First-principles data

1. (010)-oriented CoNi7Si8 surface (P-1), Si termination above Ni, Si, Ni, Ni, Si and Co: r2SCAN workfunction 4.5 eV
2. wolframite InTaO4, nitrogen replacing oxygen (N_O), Wyckoff position 4g (0.29, 0.4, 0.06): r2SCAN with HSE06 band edges ZPL position for electron capture by a center of charge 0 3.05 eV, reorganization energy for electron capture by the q = 0 defect 1.09 eV, mean phonon energy ħω for electron capture at q = 0 56 meV, lower-bound estimate of the Huang–Rhys parameter S for electron trapping in charge state 0 19.7, classical barrier for nonradiative electron capture in the 0 charge state 0.87 eV, luminescence band maximum for radiative capture of an electron by the defect with charge 0 1.95 eV
3. La2Ag2O2TeSe (P4mm), self-trapped electron polaron: r2SCAN (remark: no self-trapped carrier was found) stabilisation energy of the self-trapped state 0.00 eV
4. (110)-oriented Cu2TiAl surface (Fm-3m), Cu2TiAl termination above Cu2TiAl: r2SCAN isotropic part of the surface stress tensor (positive for tension) 2.3 N/m
5. (010)-oriented Sr2MoO4 surface (Pbca), O termination above Sr, from the bulk band edges: HSE06 E_vac − E_VBM 2.2 eV
6. (221)-oriented TiTa3N4 surface (Pm-3m), TiTaN2 termination above Ta2N2: r2SCAN workfunction 4.5 eV
7. (010)-oriented LaSi3N5 surface (P2_12_12_1), La termination above N, Si and N, from the bulk band edges: HSE06 E_vac − E_VBM 4.2 eV
8. Ca2Pd2Ag (Immm), (101) surface, ending in Ag over Ca: r2SCAN workfunction 3.5 eV
9. Gd0.5Er0.5VO4 (I4_1/amd), chemically disordered alloy: r2SCAN formation enthalpy -3.3 eV per atom
10. SrY2O4 (Fd-3m): r2SCAN with HSE06 band edges p-type pinning energy E_pin(p) − E_VBM 1.45 eV, n-type doping limit below the CBM 0.20 eV
11. In2SnO5 (Cmcm), nitrogen replacing oxygen (N_O), Wyckoff position 4c at (0, 0.75, 0.25): r2SCAN with HSE06 band edges E(+/0) - E_VBM 0.99 eV, E_CBM - E(+/0) 1.93 eV, E(0/−) - E_VBM 1.66 eV, E_CBM - E(0/−) 1.26 eV
12. Ti3VN4 (Pm-3m), neutral missing nitrogen atom (Va_N), Wyckoff position 3d at (0.5, 0, 0), in the N-rich limit: r2SCAN formation energy E_f 2.9 eV
13. (103)-oriented Na3Ca2BiO6 surface (Fddd), O termination above Na3Ca2BiO4: r2SCAN perpendicular relaxation of the outermost oxygen atoms away from the slab's central plane -0.12 Å
14. GaN, complex formed by indium replacing gallium and calcium replacing gallium (In_Ga–Ca_Ga): r2SCAN ΔE relative to the closest pair (lowest found, q = -1, d = 4.5 Å) -0.07 eV
15. antiperovskite Ba3SnO (Pm-3m), neutral Sn vacancy, Sn-rich: r2SCAN+rVV10 unrelaxed defect formation energy 3.91 eV
16. ZnAs2O4 (P21/c), interstitial H: r2SCAN+rVV10 with HSE06 band edges (remark: further charges may be stable) zero-phonon line energy E_ZPL for capture of a hole by the defect with charge -1 3.27 eV, lattice relaxation energy for hole capture by the -1 charge state 1.66 eV, E_em (radiative h⁺ capture, initial charge -1) 1.60 eV, emission FWHM at 300 K for hole capture in charge state -1 0.77 eV
17. o-HfO2 (Pca2_1), carbon replacing hafnium (C_Hf): DD-RSH-CAM spectral width of the emission at T = 300 K (e⁻ capture, initial q = +1) 0.76 eV
18. Ag2SnTeSe2 (Cmc2_1), antisite tin on the silver sublattice (Sn_Ag), under the most favorable growth conditions for the defect: r2SCAN+rVV10 with HSE06 band edges (remark: further charges may be stable) defect formation energy at mid-gap 0.52 eV
19. (101)-oriented Ag2AlBO4 surface (I-4), BO termination above O, from the bulk band edges: HSE06 E_vac − E_VBM 7.9 eV
20. parascandolaite (KMgF3), vanadium replacing magnesium: HSE06 E(2+/+) - E_VBM 2.02 eV, E_CBM - E(2+/+) 7.58 eV, E(+/0) - E_VBM 5.22 eV, E_CBM - E(+/0) 4.38 eV
21. chalcopyrite AgGaS2 (I-42d), Co on Ga's site: r2SCAN with HSE06 band edges ZPL position for electron capture by a center of charge 0 1.36 eV, reorganization energy for electron capture by the q = 0 defect 0.16 eV, luminescence band maximum for radiative capture of an electron by the defect with charge 0 1.20 eV, spectral width of the emission at T = 300 K (e⁻ capture, initial q = 0) 0.21 eV
22. BaSi2O2N2 (Pbcn), hydrogen in an interstitial position (H_i): HSE06 E(+/−) - E_VBM 3.54 eV, E_CBM - E(+/−) 0.90 eV
23. SrGa2Ge2O8 (P2_1/c), silicon replacing gallium (Si_Ga), 4e position (0.07, 0.69, 0.05), grown under conditions most conducive to this defect: r2SCAN with HSE06 band edges defect formation energy at mid-gap -0.82 eV
24. (101)-oriented CaCu2O4 surface (I4_1/a), half a layer of Cu termination above Ca: r2SCAN perpendicular relaxation of the outermost copper atoms away from the slab's central plane -0.33 Å